DFT results

When a silicon dangling bond back-bonded to three silicon atoms near the interface of HfSiO₄ with Si(001) (0.5 Å into the Si from interface 2, the lower (001) face of Si against HfSiO4, total charge 0, reaction: Si• + H2 → Si-H + H) is calculated with DFT-r2SCAN (remark: one path at one site in one model; the released atom ends up bonded, not free; an end point may not be fully relaxed; more than one step, with one saddle converged; the same calculation in HSE06 missed its lab check), the transition-state energy, E_TS, with the bare neutral dangling bond and H₂ in the gas phase as the energy zero is 1.11 eV.
When a Si₂Ge-back-bonded Ge dangling bond near the interface of SiO₂ with strain-free Si₀.₅Ge₀.₅(001) (0.5 Å into the Si0.5Ge0.5 from interface 2, total charge 0, reaction: Ge• + H2 → Ge-H + H) is calculated with DFT-r2SCAN (remark: one path at one site in one model; the released atom ends up bonded, not free; more than one step, with one saddle converged; the same calculation in HSE06 missed its lab check), the transition-state energy, E_TS, with the bare neutral dangling bond and H₂ in the gas phase as the energy zero is 1.45 eV.